Calculated properties

According to r²SCAN, Na3V4O12 [P1] has a shear modulus G of 25 GPa and a modulus of elasticity of 67 GPa. At the r²SCAN+rVV10 level, CsMgGaF6 [Imma] shows an E_f of -3.37 eV atom⁻¹. At the r²SCAN level, Y6TeO12 [R-3] shows a calculated band gap of 3.69 eV. According to r²SCAN, NaBi5Ta4O18(131) [Cm] has a surface formation energy of 0.95 J/m². According to PBEsol, with the gap widened to HSE06's, scheelite-type strontium tungstate (carriers: electrons) has an ε∞ (scissor-corrected to the HSE06 gap) of 3.2 and a total (electronic + ionic) dielectric constant with the gap shifted to that of HSE06 of 9.3. According to r²SCAN, KCu3Te3 [R-3] has a ρ of 5.30 g/cm3, a ΔE vs. competing phases of 28 meV per atom, a cohesive energy (E_coh) of 3.12 eV atom⁻¹ and an electronic density of states at the Fermi level N(EF) of 0.49 per eV per atom. According to r²SCAN+rVV10, Sb2SeBr [R-3m] has a ρ of 5.35 g/cm3, a ΔE vs. competing phases of 53 meV per atom and a cohesive energy (E_coh) of 2.76 eV atom⁻¹. According to r²SCAN, Ta5W5Mo2 [P4/mmm] has an E_f of -0.15 eV atom⁻¹. According to r²SCAN, MnAu5(101) [Pmmn] has a surface formation energy of 1.09 J/m². According to r²SCAN, MgCu4In [F-43m] has a r2SCAN London penetration depth λL in the clean limit, including any SOC correction of 34 nm, an intrinsic coherence length ξ0 (r²SCAN, SOC-corrected where applicable) of 5911 nm, a λ × mean-squared phonon energy from r2SCAN (SOC correction included, if any) of 106 meV² and a logarithmic average phonon frequency ω_log in r2SCAN, including any spin-orbit correction of 13.7 meV. According to r²SCAN, the (101) surface of ScZr4N4 [C2/m] has an electron work function of 2.93 eV. At the the Boltzmann equation for a metal (on r²SCAN's electron-phonon coupling, with PBEsol's spin-orbit correction) level, RbAu4In6 [P-6m2] shows an electron MFP at 300 K (r²SCAN, incl. SOC correction if any) of 9.6 nm, a phonon contribution to the electrical resistivity at 300 K at the r2SCAN level, with any spin-orbit coupling (SOC) correction included of 20.18 uOhm cm, a r2SCAN resistivity of a square wire of width 8 nm at 300 K, including any spin-orbit correction of 24.7 uOhm cm, a τ_Drude (300 K, r2SCAN, SOC-corrected where applicable) of 10.0 fs, a ρ_max/ρ_min over crystal directions of 2.06 and a phonon-limited resistivity along the most conductive direction at 300 K of 13.25 uOhm cm. According to G0W0 from HSE06 with spin-orbit coupling, Lu2SiI2 [R-3m] (start: HSE06) has a calculated band gap of 0.66 eV. According to r²SCAN, AgGaGeO4 [R3c] has a shear modulus G of 17 GPa and a modulus of elasticity of 44 GPa. At the r²SCAN+rVV10 level, ordered In0.25Ga0.75Te [P6_3mc] shows a V/N of 31.7 A^3/atom. At the Boltzmann equation in r²SCAN level, AgCu2SbS4 [I-42m] (remark: without scattering by electrons) shows a max-to-min anisotropy ratio of the phonon thermal conductivity at 300 K from r²SCAN BTE calculations of 1.30, a r2SCAN BTE phonon thermal conductivity κph in the direction of poorest heat conduction at 300 K of 1.27 W/(m·K) and a r2SCAN direction-averaged lattice thermal conductivity κL at 300 K of 1.52 W/(m·K). At the r²SCAN level, the (110) surface of Au [Fm-3m] shows an electron work function of 5.01 eV. In the lab, the (110) surface of Au (Fm-3m) shows a work function of 5.2 eV (fcc, single crystal, (110) face). According to r²SCAN, HfTi2C3 [Immm] has a spectral width of the hyperbolic region of 0.00 eV, a metric chroma (C*) of 1, a L* of 73, an a* (CIE 1976 L*a*b*) of 1, a CIELAB b* of 1 and a smallest principal value of ħω_p of 3.67 eV. At the r²SCAN level, Sc4Rh7As6 [Im-3m] shows a r2SCAN resistivity of a square wire of width 8 nm at 300 K, including any spin-orbit correction of 84.7 uOhm cm, a τ_Drude (300 K, r2SCAN, SOC-corrected where applicable) of 9.3 fs, a phonon-limited resistivity at 77 K from the Ziman formula (r2SCAN, including any spin-orbit correction) of 10.05 uOhm cm, a ħω_p (r2SCAN, incl. any SOC correction) of 2.90 eV, a temperature coefficient of resistivity (TCR) due to electron-phonon scattering at 300 K of 0.360 % per K and a maximum-to-minimum directional resistivity ratio from r2SCAN with any spin-orbit coupling correction of 1.00. At the r²SCAN level, Fe3Al13(40-41) [R3c] (NM calculation) shows a surface formation energy of 1.51 J/m². At the r²SCAN level, the (01-11) surface of NaSrLaF6 [P3] shows a surface formation energy of 0.65 J/m². At the r²SCAN+rVV10, for the best-conducting or the mean polarisation level, InTe [Fm-3m] shows a photon energy at which the interband ε2 reaches 1 for the best-conducting or the mean polarization of 1.74 eV and a lowest plasmon energy for the most conductive or the average polarisation of 1.63 eV. At the r²SCAN level, α-tin selenide shows an electron-phonon coupling strength calculated with r2SCAN at a hole concentration of 0.05 per atom of 1.162, an ω_log (r2SCAN, 0.05 holes/atom) of 6.9 meV, a r2SCAN superconducting transition temperature from anisotropic theory with 0.05 holes per atom of 8.3 K and a SC transition temperature (r2SCAN, hole-doped, 0.05 h⁺/atom) of 7.1 K. According to rev-vdW-DF2, TlSrI3 [Cmcm] has a magnetization M of 0.00 μB per atom. At the a photodiode's simulation (drift-diffusion, with HSE06's gap and AMSET on r²SCAN's bands) level, Na3LiTh2S6 [C2/m] shows a saturation current density J_sat of 309.6 A/cm² and a quantum efficiency under 213 nm illumination of 100 %. According to r²SCAN with the gap of HSE06, with independent particles, Y3VO6 [Cmc2_1] has a k (film, λ = 193 nm) of 0.14 and a refractive index n of the film at 193 nm of 2.40. At the HSE06 level, CuMg2AlSe4 [I-42m] shows a calculated band gap of 2.76 eV. According to HSE06, Cu2CdSnSe2S2 [C2] has a calculated minimum direct energy gap of 0.88 eV. At the HSE06 level, CsPt4O8 [C2/m] shows a maximum atomic magnetic moment μ_max of 0.49 μB, a μ0M of 0.00 T and an energy gain of the FM state over the most stable alternative spin configuration of -6 meV per magnetic atom. According to r²SCAN+U, Cu6SnO8 [Fm-3m] has a bulk modulus of 149 GPa. According to r²SCAN, Sr2CaO3 [Fddd] has a calculated band gap of 3.87 eV. At the r²SCAN level, V2AlB6 [P6/mmm] shows a bulk modulus of 249 GPa.